Relaxed structures from a DFT study of Sn on Si's site at the Si core of the basal 90° Shockley partial in SiC (P63mc)

They can include metastable forms and reference structures, such as a clean host or a free molecule. Learned potentials proposed many of the starting structures, and made any amorphous part.

The defect in the dipole's cell (C448Si447Sn, charge +2), relaxed in r2SCAN:
896
Lattice="19.5304 -20.1947 -1.4829 17.7455 20.1947 1.5496 0 0 12.3107" pbc="T T T"
C 7.011 -2.977 -0.084
Si 5.334 -2.252 -0.103
C 19.098 -17.97 -0.028
Si 20.903 -17.345 -0.032
C 20.981 -15.452 -0.008
C 15.683 -15.422 -0.007
Si 17.464 -14.798 -0.003
Si 22.776 -14.829 -0.003
C 17.496 -12.908 0.016
C 22.812 -12.924 0.022
Si 15.736 -12.272 0.017
Si 21.041 -12.289 0.022
Si 26.388 -12.322 0.044
C 10.428 -10.412 0.026
C 15.734 -10.396 0.035
C 21.05 -10.394 0.04
C 26.398 -10.402 0.049
Si 13.962 -9.774 0.036
Si 19.27 -9.761 0.041
Si 24.617 -9.757 0.047
C 8.647 -7.947 0.006
Si 10.419 -7.351 0.039
C 31.816 -5.32 0.035
Si 6.934 -4.849 -0.032
Si 28.176 -4.61 0.028
C 33.736 -2.808 0.007
C 28.158 -2.624 -0.011
Si 31.971 -2.164 -0.002
C 13.939 -7.898 0.053
C 19.247 -7.865 0.059
C 24.613 -7.838 0.06
C 29.977 -7.839 0.052
Si 15.694 -7.257 0.061
Si 21.018 -7.236 0.063
Si 26.399 -7.199 0.064
C 10.411 -5.505 0.062
C 15.642 -5.374 0.084
C 20.962 -5.342 0.084
C 26.383 -5.277 0.079
Si 12.137 -4.816 0.084
Si 17.388 -4.728 0.087
Si 22.727 -4.701 0.09
C 12.082 -2.932 0.131
C 17.275 -2.834 0.11
C 22.596 -2.799 0.131
Si 15.477 -2.218 0.121
Si 20.774 -2.19 0.119
Si 26.2 -2.114 0.14
C 15.255 -0.333 0.149
C 20.574 -0.302 0.134
Si 18.76 0.326 0.125
Si 23.989 0.387 0.145
Si 10.319 -2.406 0.156
C 25.799 -0.23 0.222
Si 13.425 0.279 0.196
C 9.896 -0.573 0.452
C 8.309 -0.557 1.101
C 4.437 -2.874 1.448
Si 7.89 -2.389 1.442
C 2.929 -0.318 1.414
C 29.356 -0.191 1.375
Si 4.76 0.293 1.366
C 4.937 2.183 1.431
Si 6.778 2.766 1.438
Si 18.249 -17.33 1.513
C 23.655 -15.473 1.532
C 18.325 -15.441 1.532
Si 14.836 -14.771 1.537
Si 20.111 -14.812 1.534
Si 7.766 -7.344 1.538
C 7.779 -5.491 1.521
C 30.974 -2.743 1.537
Si 2.715 -2.213 1.452
Si 34.674 -2.188 1.534
Si 29.158 -2.103 1.519
C 34.869 -0.291 1.501
Si 36.685 0.335 1.507
Si 31.412 0.429 1.466
C 31.567 2.291 1.517
Si 33.366 2.893 1.524
Si 28.178 3.014 1.518
C 6.819 4.674 1.494
Si 29.947 5.455 1.544
C 12.208 9.772 1.55
Si 10.432 10.425 1.543
C 15.801 12.309 1.531
C 21.1 12.287 1.534
Si 17.586 12.932 1.528
Si 22.871 12.892 1.535
Si 12.245 12.964 1.531
C 17.645 14.826 1.508
C 22.908 14.766 1.512
Si 14.104 15.481 1.508
Si 19.437 15.453 1.502
C 19.554 17.351 1.472
Si 17.813 17.995 1.475
C 14.853 -12.894 1.554
C 20.149 -12.914 1.556
C 25.486 -12.949 1.576
Si 13.09 -12.265 1.556
Si 18.383 -12.281 1.558
Si 23.711 -12.3 1.566
C 13.086 -10.404 1.57
C 18.386 -10.394 1.576
C 23.723 -10.394 1.582
Si 11.312 -9.8 1.568
Si 16.612 -9.763 1.578
Si 21.941 -9.758 1.582
Si 27.292 -9.761 1.592
C 11.301 -7.942 1.578
C 16.586 -7.875 1.596
C 21.927 -7.852 1.599
C 27.298 -7.832 1.598
Si 13.052 -7.294 1.593
Si 18.349 -7.244 1.601
Si 23.705 -7.218 1.602
Si 29.082 -7.192 1.586
C 13.017 -5.422 1.619
C 18.291 -5.356 1.622
C 23.666 -5.31 1.62
C 29.093 -5.251 1.573
Si 9.541 -4.914 1.602
Si 14.749 -4.751 1.627
Si 20.046 -4.717 1.627
Si 25.448 -4.662 1.627
Si 30.92 -4.669 1.564
C 10.509 2.084 1.648
C 15.937 2.202 1.647
C 21.252 2.234 1.639
C 26.438 2.376 1.618
Si 12.302 2.768 1.646
Si 17.696 2.84 1.636
Si 22.977 2.897 1.631
C 12.236 4.67 1.603
C 17.614 4.727 1.608
C 22.92 4.771 1.607
C 28.176 4.853 1.551
Si 8.626 5.283 1.56
Si 14.019 5.329 1.601
Si 19.374 5.37 1.604
Si 24.657 5.449 1.598
C 8.635 7.215 1.554
C 13.992 7.237 1.577
C 19.339 7.261 1.581
C 24.642 7.31 1.581
C 29.951 7.318 1.564
Si 12.204 7.858 1.568
Si 17.556 7.881 1.577
Si 22.865 7.905 1.579
Si 28.179 7.931 1.567
C 17.551 9.772 1.556
C 22.856 9.772 1.563
Si 15.777 10.406 1.551
Si 21.087 10.402 1.555
Si 26.397 10.388 1.567
C 9.557 -3.085 1.666
C 14.649 -2.859 1.658
C 19.923 -2.822 1.652
C 25.363 -2.744 1.683
Si 12.864 -2.259 1.68
Si 18.115 -2.202 1.652
Si 23.483 -2.168 1.663
C 17.919 -0.316 1.666
C 23.241 -0.274 1.704
Si 16.101 0.31 1.679
Si 21.408 0.346 1.674
Si 26.403 0.575 1.721
C 12.576 -0.377 1.762
Si 10.703 0.186 1.891
Si 7.492 0.207 2.748
C 5.619 -0.359 2.877
C 19.101 -17.97 3.048
Si 20.904 -17.345 3.046
Si 6.934 -4.849 3.045
C 7.011 -2.977 2.994
Si 5.334 -2.252 2.975
C 32.211 -0.261 2.999
Si 2.075 0.322 2.962
Si 34.042 0.355 3.033
Si 29.048 0.584 2.979
C 7.684 2.104 2.967
C 2.239 2.213 2.985
Si 4.056 2.825 2.978
Si 5.93 5.329 3.034
C 14.978 14.841 3.048
C 20.29 14.809 3.045
Si 22.071 15.425 3.042
Si 16.783 15.464 3.043
C 16.895 17.364 3.02
C 20.982 -15.452 3.069
C 15.688 -15.422 3.071
Si 17.466 -14.797 3.074
Si 22.777 -14.829 3.075
C 17.497 -12.907 3.093
C 22.813 -12.924 3.1
Si 15.737 -12.272 3.096
Si 21.041 -12.288 3.099
Si 26.388 -12.323 3.122
C 10.428 -10.411 3.103
C 15.734 -10.396 3.112
C 21.05 -10.392 3.117
C 26.398 -10.404 3.127
Si 13.962 -9.774 3.113
Si 19.271 -9.761 3.118
Si 24.618 -9.756 3.124
C 8.647 -7.947 3.084
C 13.939 -7.899 3.13
C 19.249 -7.864 3.137
C 24.615 -7.836 3.138
C 29.976 -7.834 3.127
Si 10.419 -7.351 3.116
Si 15.693 -7.257 3.138
Si 21.02 -7.234 3.141
Si 26.4 -7.197 3.139
C 10.411 -5.505 3.14
C 31.814 -5.318 3.103
Si 28.188 -4.618 3.118
C 33.73 -2.809 3.074
C 28.187 -2.649 3.096
Si 31.963 -2.162 3.064
C 34.199 2.241 3.058
C 28.985 2.383 3.075
Si 9.544 2.69 3.139
Si 30.783 2.963 3.074
C 9.527 4.624 3.117
C 14.935 4.709 3.146
C 20.275 4.741 3.147
C 25.551 4.833 3.132
C 30.802 4.818 3.085
Si 11.319 5.292 3.132
Si 16.706 5.354 3.142
Si 22.024 5.392 3.142
Si 27.303 5.476 3.099
C 11.311 7.216 3.109
C 16.671 7.252 3.119
C 21.995 7.273 3.12
C 27.295 7.329 3.104
Si 9.53 7.857 3.094
Si 14.884 7.87 3.113
Si 20.216 7.889 3.117
Si 25.519 7.924 3.114
C 9.537 9.78 3.082
C 14.883 9.77 3.092
C 20.207 9.77 3.097
C 25.512 9.779 3.107
Si 13.106 10.409 3.086
Si 18.437 10.405 3.091
Si 23.737 10.393 3.099
C 13.13 12.324 3.07
C 18.458 12.301 3.07
C 23.739 12.263 3.079
Si 14.923 12.94 3.066
Si 20.235 12.921 3.068
C 15.641 -5.375 3.161
C 20.967 -5.339 3.16
C 26.388 -5.271 3.15
Si 12.137 -4.816 3.162
Si 17.386 -4.728 3.165
Si 22.734 -4.699 3.164
C 12.082 -2.932 3.209
C 17.269 -2.836 3.187
C 22.618 -2.799 3.19
Si 10.319 -2.405 3.234
Si 15.474 -2.218 3.199
Si 20.784 -2.192 3.188
Si 26.289 -2.121 3.191
C 15.253 -0.334 3.227
C 20.584 -0.304 3.206
Si 18.765 0.325 3.2
Si 24.044 0.416 3.237
C 13.245 2.17 3.197
C 18.607 2.216 3.178
C 23.878 2.279 3.177
Si 15.016 2.818 3.181
Si 20.352 2.859 3.173
Si 25.578 2.986 3.189
C 26.111 -0.21 3.323
Si 13.424 0.279 3.274
C 9.896 -0.573 3.53
C 8.308 -0.557 4.179
Si 4.759 0.293 4.444
C 4.437 -2.874 4.526
Si 7.889 -2.389 4.52
Si 2.715 -2.213 4.53
C 2.929 -0.318 4.492
C 29.656 -0.219 4.469
C 4.936 2.183 4.508
Si 6.778 2.766 4.516
C 19.556 17.35 4.548
C 18.004 19.892 4.526
Si 18.251 -17.33 4.592
C 23.655 -15.473 4.609
C 18.327 -15.441 4.609
Si 14.838 -14.768 4.615
Si 20.112 -14.811 4.612
C 14.856 -12.891 4.632
C 20.149 -12.914 4.633
Si 13.093 -12.262 4.635
Si 18.383 -12.281 4.636
Si 23.711 -12.3 4.644
C 13.087 -10.401 4.648
Si 11.312 -9.799 4.646
Si 7.766 -7.344 4.616
C 7.779 -5.491 4.599
Si 30.934 -4.679 4.644
C 31.011 -2.77 4.619
Si 34.678 -2.189 4.606
Si 29.225 -2.099 4.602
C 34.875 -0.291 4.574
Si 36.688 0.335 4.583
Si 31.462 0.394 4.559
C 31.588 2.278 4.598
Si 33.372 2.891 4.605
Si 28.163 3.042 4.65
C 6.819 4.674 4.571
C 28.18 4.876 4.63
Si 8.626 5.282 4.638
Si 29.949 5.464 4.633
C 8.635 7.214 4.631
C 29.953 7.325 4.643
Si 12.204 7.858 4.646
Si 28.18 7.932 4.645
C 12.208 9.773 4.627
C 17.551 9.772 4.634
C 22.856 9.772 4.639
Si 10.431 10.426 4.619
Si 15.777 10.405 4.628
Si 21.087 10.402 4.633
Si 26.396 10.389 4.644
C 15.802 12.308 4.607
C 21.1 12.286 4.612
Si 17.587 12.931 4.605
Si 22.871 12.892 4.613
Si 12.245 12.965 4.604
C 17.647 14.825 4.584
C 22.908 14.767 4.589
Si 14.103 15.48 4.582
Si 19.438 15.453 4.579
Si 17.816 17.995 4.551
C 25.487 -12.949 4.654
C 18.386 -10.394 4.653
C 23.724 -10.393 4.659
Si 16.612 -9.763 4.655
Si 21.941 -9.758 4.66
Si 27.292 -9.761 4.669
C 11.3 -7.941 4.655
C 16.586 -7.875 4.673
C 21.927 -7.851 4.676
C 27.299 -7.832 4.673
Si 13.052 -7.294 4.671
Si 18.349 -7.244 4.678
Si 23.706 -7.217 4.68
Si 29.085 -7.193 4.666
C 13.017 -5.422 4.697
C 18.291 -5.356 4.699
C 23.668 -5.309 4.696
C 29.101 -5.254 4.656
Si 9.541 -4.914 4.68
Si 14.749 -4.751 4.705
Si 20.047 -4.717 4.702
Si 25.451 -4.657 4.692
C 9.556 -3.085 4.744
C 14.648 -2.859 4.737
C 19.924 -2.822 4.719
C 25.37 -2.739 4.696
Si 18.116 -2.203 4.725
Si 23.496 -2.17 4.721
C 17.921 -0.316 4.739
Si 21.428 0.346 4.736
C 10.509 2.084 4.725
C 15.938 2.202 4.724
C 21.256 2.233 4.713
C 26.437 2.397 4.725
Si 12.302 2.768 4.723
Si 17.697 2.84 4.712
Si 22.983 2.892 4.723
C 12.237 4.67 4.68
C 17.614 4.727 4.685
C 22.922 4.768 4.682
Si 14.019 5.33 4.679
Si 19.374 5.37 4.681
Si 24.66 5.445 4.673
C 13.992 7.237 4.655
C 19.339 7.26 4.658
C 24.643 7.307 4.653
Si 17.556 7.881 4.654
Si 22.866 7.904 4.655
Si 12.864 -2.259 4.758
C 12.576 -0.377 4.84
C 23.279 -0.278 4.761
Si 16.102 0.31 4.755
Si 10.703 0.186 4.969
Si 26.676 0.57 4.994
Si 7.492 0.207 5.826
C 5.618 -0.359 5.955
Si 2.074 0.322 6.04
Si 28.856 0.561 5.959
C 7.684 2.104 6.045
C 19.103 -17.97 6.128
Si 20.904 -17.345 6.124
C 20.982 -15.452 6.147
C 15.69 -15.423 6.148
Si 6.934 -4.849 6.123
C 7.01 -2.977 6.072
C 33.755 -2.818 6.149
Si 5.333 -2.252 6.053
Si 32 -2.166 6.139
C 32.258 -0.27 6.089
Si 34.056 0.351 6.119
C 2.239 2.213 6.063
C 34.208 2.24 6.138
C 29.022 2.405 6.147
Si 4.056 2.825 6.056
Si 30.779 2.958 6.149
Si 5.93 5.329 6.112
C 13.13 12.324 6.144
C 18.458 12.301 6.148
Si 14.924 12.939 6.142
Si 20.235 12.921 6.146
C 14.98 14.839 6.122
C 20.29 14.809 6.123
Si 22.071 15.425 6.119
Si 16.784 15.463 6.119
C 16.898 17.363 6.093
Si 17.466 -14.798 6.152
Si 22.777 -14.829 6.152
C 17.498 -12.907 6.171
C 22.813 -12.923 6.177
Si 15.738 -12.271 6.174
Si 21.041 -12.288 6.176
Si 26.388 -12.322 6.2
C 10.428 -10.409 6.181
C 15.734 -10.395 6.19
C 21.05 -10.393 6.194
C 26.398 -10.402 6.205
Si 13.963 -9.773 6.191
Si 19.271 -9.761 6.196
Si 24.618 -9.756 6.201
C 8.647 -7.947 6.161
C 13.939 -7.898 6.208
C 19.247 -7.865 6.214
C 24.615 -7.837 6.215
C 29.979 -7.842 6.202
Si 10.419 -7.351 6.194
Si 15.694 -7.257 6.216
Si 21.018 -7.236 6.218
Si 26.401 -7.197 6.212
C 10.411 -5.505 6.218
C 15.642 -5.374 6.239
C 20.964 -5.341 6.235
C 26.389 -5.275 6.218
C 31.824 -5.329 6.18
Si 12.137 -4.816 6.24
Si 17.388 -4.728 6.242
Si 22.729 -4.7 6.238
Si 28.186 -4.604 6.192
C 22.603 -2.798 6.246
C 28.184 -2.613 6.167
Si 26.218 -2.09 6.239
Si 9.544 2.69 6.216
Si 20.351 2.856 6.249
C 9.527 4.624 6.195
C 14.935 4.709 6.224
C 20.275 4.74 6.222
C 25.543 4.848 6.211
C 30.815 4.823 6.162
Si 11.319 5.292 6.209
Si 16.707 5.354 6.219
Si 22.024 5.394 6.218
Si 27.298 5.484 6.18
C 11.311 7.216 6.187
C 16.671 7.252 6.196
C 21.995 7.275 6.196
C 27.294 7.336 6.182
Si 9.53 7.856 6.171
Si 14.884 7.87 6.191
Si 20.216 7.89 6.194
Si 25.518 7.925 6.191
C 9.538 9.78 6.158
C 14.883 9.77 6.17
C 20.207 9.771 6.175
C 25.51 9.78 6.183
Si 13.107 10.409 6.162
Si 18.437 10.405 6.169
Si 23.736 10.394 6.176
C 23.738 12.264 6.157
C 12.082 -2.932 6.287
C 17.274 -2.835 6.264
Si 10.319 -2.405 6.312
Si 15.477 -2.218 6.276
Si 20.781 -2.191 6.254
C 15.255 -0.334 6.303
C 20.591 -0.303 6.27
Si 18.769 0.326 6.27
Si 24.055 0.38 6.338
C 13.245 2.17 6.275
C 18.606 2.216 6.252
C 23.868 2.269 6.261
Si 15.017 2.818 6.258
Si 25.561 2.997 6.255
C 25.846 -0.22 6.438
Si 13.425 0.279 6.351
C 9.896 -0.573 6.607
C 8.308 -0.557 7.256
C 29.645 -0.203 7.496
Si 4.758 0.293 7.522
C 4.436 -2.874 7.604
Si 7.889 -2.389 7.597
Si 2.714 -2.213 7.608
Si 29.281 -2.077 7.647
C 2.926 -0.317 7.571
Si 31.431 0.387 7.61
C 4.936 2.183 7.586
Si 6.777 2.766 7.594
C 6.819 4.674 7.649
C 19.555 17.35 7.626
Si 17.815 17.995 7.628
C 18.003 19.892 7.605
Si 18.249 -17.331 7.669
C 23.655 -15.473 7.687
C 18.327 -15.441 7.687
Si 14.835 -14.771 7.69
Si 20.111 -14.812 7.69
C 14.856 -12.892 7.709
C 20.149 -12.914 7.711
C 25.486 -12.949 7.731
Si 13.094 -12.262 7.711
Si 18.383 -12.282 7.713
Si 23.711 -12.3 7.722
C 13.087 -10.401 7.726
C 18.386 -10.394 7.731
C 23.723 -10.393 7.737
Si 11.312 -9.799 7.724
Si 16.612 -9.763 7.733
Si 21.939 -9.762 7.737
Si 27.291 -9.757 7.747
C 11.301 -7.941 7.733
Si 7.766 -7.345 7.694
Si 13.052 -7.294 7.749
Si 29.088 -7.196 7.737
C 7.779 -5.491 7.677
C 29.111 -5.266 7.72
Si 25.426 -4.682 7.747
Si 30.943 -4.679 7.715
C 25.266 -2.812 7.66
C 31.046 -2.773 7.676
Si 34.683 -2.19 7.687
C 34.883 -0.293 7.661
Si 36.689 0.334 7.665
C 31.592 2.274 7.671
Si 33.369 2.887 7.68
Si 28.169 3.043 7.698
C 28.181 4.883 7.705
Si 8.626 5.282 7.716
Si 24.655 5.451 7.749
Si 29.951 5.465 7.705
C 8.635 7.215 7.709
C 13.993 7.237 7.732
C 19.339 7.26 7.736
C 24.641 7.313 7.732
C 29.954 7.327 7.72
Si 12.205 7.858 7.723
Si 17.557 7.881 7.732
Si 22.865 7.906 7.733
Si 28.18 7.934 7.723
C 12.209 9.772 7.704
C 17.551 9.772 7.711
C 22.855 9.773 7.717
Si 10.433 10.423 7.696
Si 15.777 10.405 7.705
Si 21.086 10.403 7.711
Si 26.396 10.389 7.722
C 15.801 12.308 7.685
C 21.099 12.287 7.689
Si 17.586 12.931 7.683
Si 22.87 12.892 7.691
Si 12.248 12.96 7.682
C 17.646 14.825 7.662
C 22.908 14.767 7.667
Si 14.111 15.476 7.659
Si 19.438 15.453 7.657
C 16.586 -7.874 7.751
C 21.922 -7.859 7.754
C 27.298 -7.824 7.752
Si 18.349 -7.243 7.756
Si 23.698 -7.226 7.756
C 13.018 -5.422 7.774
C 18.292 -5.355 7.776
C 23.652 -5.33 7.772
Si 9.541 -4.914 7.758
Si 14.75 -4.75 7.783
Si 20.049 -4.717 7.779
C 9.556 -3.085 7.822
C 14.65 -2.858 7.814
C 19.933 -2.82 7.797
Si 12.865 -2.259 7.835
Si 18.121 -2.202 7.802
Si 23.457 -2.168 7.786
C 17.924 -0.316 7.813
Si 16.104 0.31 7.831
Si 21.41 0.342 7.819
C 10.51 2.084 7.803
C 15.938 2.202 7.801
C 21.244 2.233 7.791
C 26.434 2.424 7.781
Si 12.303 2.768 7.801
Si 17.697 2.839 7.789
Si 22.971 2.897 7.789
C 12.237 4.67 7.758
C 17.614 4.727 7.762
C 22.917 4.774 7.758
Si 14.019 5.329 7.756
Si 19.375 5.37 7.757
C 12.577 -0.377 7.917
C 23.214 -0.278 7.85
Si 10.704 0.186 8.047
Si 26.616 0.593 8.016
Si 7.492 0.207 8.903
C 5.618 -0.359 9.032
Si 28.831 0.543 8.979
C 7.01 -2.977 9.149
Si 5.333 -2.252 9.131
Si 2.072 0.322 9.12
C 7.684 2.104 9.123
C 2.238 2.213 9.142
Si 4.056 2.825 9.134
C 19.098 -17.97 9.207
Si 20.902 -17.345 9.203
C 20.981 -15.452 9.225
C 15.686 -15.424 9.226
Si 17.464 -14.799 9.229
Si 22.776 -14.829 9.23
C 17.497 -12.908 9.249
C 8.647 -7.947 9.239
Si 6.934 -4.849 9.201
C 33.749 -2.816 9.232
C 28.392 -2.689 9.222
Si 31.991 -2.162 9.219
C 32.24 -0.268 9.161
Si 34.04 0.35 9.194
C 34.206 2.239 9.216
C 29.005 2.393 9.212
Si 30.769 2.949 9.212
C 30.811 4.818 9.236
Si 5.93 5.329 9.189
Si 9.53 7.858 9.249
C 9.537 9.782 9.236
C 14.884 9.77 9.248
Si 13.107 10.409 9.241
Si 18.437 10.406 9.247
C 13.13 12.323 9.225
C 18.457 12.301 9.226
C 23.738 12.264 9.235
Si 14.923 12.939 9.221
Si 20.234 12.921 9.224
C 14.981 14.838 9.203
C 20.289 14.81 9.201
Si 22.071 15.425 9.197
Si 16.784 15.463 9.198
C 16.901 17.362 9.174
C 22.812 -12.924 9.255
Si 15.737 -12.272 9.25
Si 21.04 -12.29 9.254
Si 26.388 -12.321 9.277
C 10.428 -10.411 9.26
C 15.734 -10.395 9.268
C 21.049 -10.395 9.272
C 26.398 -10.402 9.282
Si 13.962 -9.774 9.269
Si 19.27 -9.762 9.274
Si 24.619 -9.755 9.28
C 13.939 -7.898 9.286
C 19.246 -7.865 9.292
C 24.615 -7.834 9.293
C 29.977 -7.837 9.282
Si 10.419 -7.351 9.272
Si 15.694 -7.257 9.293
Si 21.017 -7.237 9.296
Si 26.399 -7.183 9.294
C 10.411 -5.505 9.295
C 15.643 -5.374 9.317
C 20.963 -5.342 9.314
C 31.82 -5.324 9.262
C 26.386 -5.238 9.304
Si 12.137 -4.816 9.317
Si 17.389 -4.727 9.32
Si 22.731 -4.706 9.318
Si 28.228 -4.627 9.263
C 17.277 -2.834 9.341
C 22.617 -2.805 9.341
Si 20.784 -2.189 9.34
Sn 26.311 -2.088 9.343
C 18.602 2.216 9.332
C 23.845 2.292 9.334
Si 9.544 2.69 9.294
Si 15.017 2.818 9.336
Si 20.347 2.857 9.326
Si 25.553 2.997 9.318
C 9.527 4.624 9.273
C 14.936 4.709 9.301
C 20.274 4.741 9.301
C 25.54 4.85 9.288
Si 11.32 5.293 9.287
Si 16.707 5.354 9.297
Si 22.022 5.395 9.295
Si 27.297 5.485 9.25
C 11.31 7.217 9.264
C 16.672 7.252 9.274
C 21.995 7.276 9.275
C 27.293 7.337 9.259
Si 14.884 7.87 9.268
Si 20.216 7.89 9.272
Si 25.517 7.926 9.268
C 20.206 9.771 9.253
C 25.51 9.781 9.262
Si 23.735 10.394 9.254
C 12.083 -2.932 9.364
Si 10.319 -2.406 9.389
Si 15.479 -2.218 9.354
C 15.257 -0.333 9.38
C 20.57 -0.303 9.354
Si 13.426 0.279 9.429
Si 18.761 0.325 9.352
Si 23.995 0.412 9.406
C 13.246 2.17 9.352
C 25.786 -0.036 9.52
C 9.896 -0.573 9.685
C 8.309 -0.557 10.334
C 2.929 -0.318 10.649
C 29.615 -0.208 10.566
Si 4.759 0.293 10.6
Si 18.245 -17.331 10.747
C 4.437 -2.874 10.682
Si 7.89 -2.389 10.675
Si 2.715 -2.213 10.686
C 34.86 -0.291 10.746
Si 36.68 0.335 10.746
Si 31.403 0.389 10.673
C 4.936 2.183 10.664
C 31.584 2.273 10.744
Si 6.778 2.766 10.671
C 6.819 4.674 10.727
C 17.645 14.825 10.741
C 22.908 14.767 10.745
Si 14.108 15.478 10.739
Si 19.437 15.453 10.735
C 19.554 17.351 10.706
Si 17.814 17.995 10.709
C 18 19.892 10.688
C 23.655 -15.473 10.765
C 18.324 -15.442 10.765
Si 14.834 -14.77 10.765
Si 20.11 -14.812 10.768
C 14.854 -12.893 10.787
C 20.148 -12.915 10.789
C 25.486 -12.949 10.809
Si 13.092 -12.265 10.788
Si 18.382 -12.282 10.791
Si 23.711 -12.3 10.799
C 13.086 -10.403 10.804
C 18.386 -10.395 10.809
C 23.723 -10.393 10.814
Si 11.312 -9.8 10.801
Si 16.612 -9.763 10.811
Si 21.939 -9.762 10.815
Si 27.291 -9.757 10.824
C 11.301 -7.942 10.811
C 16.586 -7.875 10.83
C 21.922 -7.858 10.831
C 27.297 -7.824 10.829
Si 7.766 -7.345 10.771
Si 13.052 -7.294 10.826
Si 18.349 -7.244 10.834
Si 23.698 -7.226 10.835
Si 29.086 -7.196 10.823
C 7.779 -5.491 10.754
C 29.107 -5.263 10.815
Si 9.541 -4.914 10.835
Si 30.939 -4.678 10.801
C 31.037 -2.772 10.784
Si 34.673 -2.189 10.769
Si 29.274 -2.081 10.752
Si 33.363 2.886 10.752
Si 28.165 3.048 10.759
C 12.237 4.67 10.835
C 17.614 4.727 10.841
C 22.916 4.776 10.841
C 28.18 4.884 10.779
Si 8.626 5.283 10.793
Si 14.019 5.329 10.834
Si 19.374 5.37 10.836
Si 24.655 5.45 10.825
Si 29.951 5.465 10.776
C 8.635 7.215 10.787
C 13.993 7.237 10.81
C 19.339 7.261 10.814
C 24.642 7.312 10.812
C 29.954 7.327 10.796
Si 12.204 7.858 10.801
Si 17.557 7.881 10.81
Si 22.865 7.905 10.811
Si 28.18 7.932 10.8
C 12.208 9.773 10.783
C 17.551 9.772 10.789
C 22.855 9.773 10.795
Si 10.432 10.426 10.775
Si 15.776 10.405 10.784
Si 21.086 10.402 10.788
Si 26.396 10.388 10.8
C 15.801 12.309 10.764
C 21.099 12.287 10.767
Si 17.586 12.931 10.762
Si 22.871 12.892 10.768
Si 12.246 12.962 10.761
C 13.018 -5.422 10.852
C 18.292 -5.355 10.855
C 23.65 -5.329 10.854
Si 14.75 -4.75 10.86
Si 20.048 -4.716 10.858
Si 25.422 -4.68 10.877
C 9.557 -3.085 10.899
C 14.65 -2.858 10.891
C 19.932 -2.82 10.88
Si 12.865 -2.259 10.913
Si 18.12 -2.201 10.882
Si 23.444 -2.17 10.906
C 17.921 -0.315 10.896
C 23.187 -0.281 10.926
Si 16.103 0.31 10.911
Si 21.391 0.343 10.9
C 10.51 2.084 10.881
C 15.937 2.202 10.88
C 21.241 2.234 10.872
C 26.424 2.448 10.87
Si 12.303 2.768 10.879
Si 17.696 2.839 10.868
Si 22.966 2.902 10.864
C 25.25 -2.806 11.021
C 12.577 -0.377 10.994
Si 10.704 0.186 11.124
Si 26.587 0.616 11.07
Si 7.492 0.207 11.98
Si 28.779 0.568 12.01
C 5.619 -0.359 12.11
Si 2.074 0.321 12.196
C 7.684 2.104 12.2
C 2.238 2.212 12.219
Si 4.056 2.825 12.211
C 32.177 -0.263 12.253
Si 34.024 0.356 12.28
C 34.194 2.241 12.295
C 29.007 2.394 12.276
Si 30.767 2.955 12.277
C 30.809 4.819 12.312
Si 5.93 5.329 12.267
Si 27.3 5.477 12.329
C 11.31 7.217 12.342
C 27.295 7.33 12.339
Si 9.53 7.858 12.326
Si 14.884 7.87 12.346
Si 25.518 7.923 12.348
C 9.537 9.782 12.315
C 14.883 9.771 12.326
C 20.207 9.771 12.331
C 25.511 9.778 12.34
Si 13.106 10.41 12.32
Si 18.437 10.406 12.325
Si 23.736 10.393 12.332
C 13.128 12.325 12.304
C 18.458 12.301 12.304
C 23.739 12.263 12.312
Si 14.922 12.941 12.3
Si 20.234 12.921 12.302
C 14.978 14.841 12.283
C 20.289 14.809 12.279
Si 22.071 15.425 12.275
Si 16.782 15.464 12.277
C 16.895 17.365 12.254
C 13.245 2.17 12.43
C 18.603 2.217 12.413
C 23.862 2.274 12.409
Si 9.544 2.69 12.371
Si 15.017 2.818 12.414
Si 20.348 2.858 12.406
Si 25.553 3.01 12.382
C 9.527 4.624 12.35
C 14.935 4.709 12.379
C 20.274 4.742 12.381
C 25.541 4.852 12.374
Si 11.319 5.293 12.365
Si 16.707 5.354 12.375
Si 22.022 5.396 12.375
C 16.671 7.252 12.352
C 21.994 7.276 12.355
Si 20.216 7.89 12.35
C 18.002 19.892 13.762
